Task: estimate the PBE0-D3(BJ)//ωB97X-D3(BJ) result for the gas-phase dissociative electron attachment e⁻ + TeMe(NEt2) → Te(NEt2)⁻ + CH3 (remark: not checked against measurements).
Answer: reaction threshold energy from thermochemistry at 0 K 0.43 eV

Q: What does RPBE on r²SCAN geometries give for one impact of a neutral 5 eV F atom on F-terminated Si(100)-(2×1) (one F per dimer atom) (normal incidence, aimed 0.1 Å from the highest Si atom, on a line passing 0.59 Å from an F 1.5 Å above the top and 0.10 Å from an Si at the top, slab at 0 K) (remark: not checked against measurements; one trajectory, not a mean)?
A: The post-impact energy change, relaxed slab holding the F plus departed species at rest, referenced to the pristine slab plus free projectile is -3.40 eV.